Calculated properties

compound	case	theory	remark	result
amorphous InGaZnO_x (In/Ga/Zn molar ratio 4/1/1)	H that isn't a hydroxyl's at an O vacancy holding one H (charge 0; with one electron trapped on metals)	HSE06 on r2SCAN geometries	not checked against measurements; a learned potential made the glass; such forms are almost never the stable ones; most sites may ionize in a larger cell; some sites aren't minima in HSE06; some sites ionize in HSE06	isotropic ¹H hyperfine coupling (mean over 7 sites) 30 MHz; isotropic ¹H hyperfine coupling (lowest of 7 sites) 6 MHz; isotropic ¹H hyperfine coupling (highest of 7 sites) 85 MHz; scatter (1σ) of the isotropic ¹H hyperfine coupling (over 7 sites) 28 MHz
gaseous Ir(dmae)2	name: bis(2-dimethylaminoethoxo)iridium	ωB97X-D3(BJ)	-	Hirshfeld charge on the Ir atom 0.09 e; Hirshfeld charge on each 2-dimethylaminoethoxo ligand -0.04 e; Hirshfeld spin population on the Ir atom 0.77; Hirshfeld spin population on each 2-dimethylaminoethoxo ligand 0.12
adsorbed AlH$_{2}$I on Al-terminated RuAl(100)	-	optB88-vdW//rev-vdW-DF2	the same calculation in rev-vdW-DF2 missed its lab check	adsorption energy (negative if bound) -2.59 eV; formation energy (against Al(s), HI(g) and H2(g)) -2.83 eV
CF$_{3}$CHO on the (211) surface of rhodium	-	detailed balance with unit sticking on RPBE//rev-vdW-DF2	the same calculation in rev-vdW-DF2 missed its lab check on binding energies	log10 of the desorption rate constant in s⁻¹ (200 °C) 10.6; log10 of the desorption rate constant in s⁻¹ (300 °C) 11.8; log10 of the desorption rate constant in s⁻¹ (400 °C) 12.7
amorphous InZnO_x (In/Zn = 1/2)	Zn atom (bonded to 4 O; 2.34 Å from the defect) at interstitial H (charge -1; as a hydroxyl; nearest metals Zn at 2.3 Å, Zn at 2.6 Å, Zn at 2.6 Å, Zn at 2.6 Å and Zn at 2.7 Å)	HSE06 on r2SCAN geometries	such values missed their lab check; a learned potential made the glass; it may ionize in a larger cell; metals trap two of the electrons, and in HSE06 such forms are almost never as stable as charge +1	quadrupole coupling C_Q of ⁶⁷Zn -19.5 MHz
amorphous SiO$_{2}$ surface with an OH density of 4.1 nm⁻²	reaction Ru(PhEt)(Et-chd) → Ru(PhEt)* + Et-chd (Ru(PhEt)(Et-chd) = (1-ethyl-1,4-cyclohexadiene)(ethylbenzene)ruthenium) at a full inhibitor layer of (dimethylamino)trimethylsilane (bound by SiMe3(NMe2) + H* → SiC3H9* + C2H7N; 2.8 per nm²), less one molecule per cell,, 1.45 nm² cell, gas at 10 Pa	transition-state theory on ωB97M-V//r2SCAN+rVV10	not checked against measurements; from a constrained structure, not a true saddle; one patch of a glass that a learned potential made; the constraint may raise the top; the slab has a lower form; the top is only rough; with estimated vibrations	log10 of the rate constant of the reaction from the adsorbed state in s⁻¹ (250 °C) -16.0
reaction Ir(EtCp)* → Ir* + (EtCp)* on Al/Ir-terminated IrAl(110)	-	harmonic transition-state theory on rev-vdW-DF2	this method missed its lab check on barriers; the barrier may be too low, as DFT didn't follow the whole path; a much lower path may exist; DFT didn't follow the whole path	log10 of the forward rate constant in s⁻¹ (200 °C) -10.5; log10 of the forward rate constant in s⁻¹ (300 °C) -6.5; log10 of the forward rate constant in s⁻¹ (400 °C) -3.7; log10 of the backward rate constant in s⁻¹ (300 °C, per site at unit coverages) 2.9
bare (111) face of platinum	reaction Ru(tmm)(CO)3 → C7H5O3Ru* + H* (by C-H scission; Ru(tmm)(CO)3 = tricarbonyl(trimethylenemethane)ruthenium) at a full inhibitor layer of ethanol (bound by EtOH → C2H5O* + ½ H2; 4.2 per nm²), less one molecule per cell,, 1.67 nm² cell	r2SCAN+rVV10	-	Bader charge of the reacting C atom at the transition state -0.20 e; Bader charge of the reacting H atom at the transition state 0.04 e
clean Ge(100)-p(2×2) with buckled dimers	C atom (in C3H8N; bonded to 3 H and N) of the adsorbed product of the step Hf(NEtMe)4 → Hf(NEtMe)3* + NEtMe*, coverage 0.78 per nm²	r2SCAN ΔSCF on r2SCAN+rVV10 geometries	not checked against measurements; the product may have lower forms	core-level C 1s binding-energy shift (relative to C bonded to 3 H and N in gaseous Hf(NEtMe)4) -0.57 eV; initial-state part of the C 1s shift (relative to C bonded to 3 H and N in gaseous Hf(NEtMe)4) 0.94 eV; final-state (screening) part of the C 1s shift (relative to C bonded to 3 H and N in gaseous Hf(NEtMe)4) -1.51 eV
4H-SiC	F$_{C}$-O$_{i}$ associate, 4H polytype, charge +1, on the C site with 4 Si at 1.89 Å, atom: F with 2 Si at 1.74 to 1.76 Å and 1 O at 2.07 Å, part of the defect	r2SCAN ΔSCF	such values missed their lab check, which had only other elements	core-level F 1s binding-energy shift (relative to F on C's site at charge +1) -0.05 eV; initial-state part of the F 1s shift (relative to F on C's site at charge +1) -0.38 eV; final-state (screening) part of the F 1s shift (relative to F on C's site at charge +1) 0.33 eV
gaseous Cu(OMe)⁻	doublet, anion of: methoxocopper	ωB97X-D3(BJ)	-	Hirshfeld charge on the Cu atom -0.37 e; Hirshfeld charge on the methoxo ligand -0.63 e; Hirshfeld spin population on the Cu atom 0.93; Hirshfeld spin population on the methoxo ligand 0.07
substitutional Ga at the Ni site 4.0 Å below the Ni/Si-terminated NiSi(111) surface	axes b < a < c	BEEF-vdW on rescaled rev-vdW-DF2 geometries	the same calculation in rev-vdW-DF2 missed its lab check on pure metals	substitution energy (Ga taken from gaseous GaH3 minus 3/2 H2, Ni returned to ferromagnetic solid Ni) 0.94 eV